DFT results

atomic N overlayer on Si-terminated IrSi(011), with axes b < a < c, surface cell area 1.57 nm² by RPBE//rev-vdW-DF2 (remark: not checked against measurements; the surface itself rearranges; at best metastable in rev-vdW-DF2; the thin slab's top layer has slid) → mean formation energy per adsorbate (10.2 per nm², against N2(g)) 1.08 eV, mean formation energy per adsorbate (11.4 per nm², against N2(g)) 1.11 eV